* YAuAgIn intermetallic, (110)-oriented film, thickness ≈ 10 Å, Cd substituted for the outermost Ag: HSE06 N(E) within ~0.2 eV of E_F 0.403 states/eV per atom
* MgLaSi2 (magnesium lanthanum silicide) in I41/amd, lanthanum-site gadolinium, 1 in every 8 substituted: PBEsol cell length a 4.260 Å, c lattice constant 36.71 Å, mean dopant-site bond length (CN = 14) 3.292 Å, relative change in volume per atom -0.842 %
* Ga3 N2 P1 in P3m1, (11-20) surface plane, 10.2 Å slab: LDA E_vac − E_CBM 4.66 eV
* Br1 K1 O3 in R3m, (11-20) surface plane, 8.9 Å slab: r2SCAN nearest-neighbor distance averaged over all atoms 1.895 Å, distance between the top and bottom atomic planes of the slab 7.934 Å, minimum nearest-neighbour distance 1.665 Å